amorphous SiO2 slab bearing 4.1 OH per square nanometer of surface, band of the C-C stretch of CH3 bonded to C (mixed with the N-C stretch of CH2 bonded to C and N; the lower in wavenumber of 2 such; one mode per cell) at the reacting site after the step (O)2Hf(NEtMe)2* + H2O → (O)2Hf(NEtMe)(OH)* + HNEtMe (earlier: Hf(NEtMe)4 binds at O-H and loses NEtMe as HNEtMe, then the grafted group loses NEtMe as HNEtMe to another O-H), lateral cell size 1.5 nm²; r2SCAN+rVV10 (remark: such values missed their lab check in r2SCAN+rVV10; one small patch, and a learned potential made the glass; the product may have lower forms); harmonic vibrational frequency 898 cm-1; harmonic wavenumber ν̃ of the deuterated analogue (D instead of H) 744 cm-1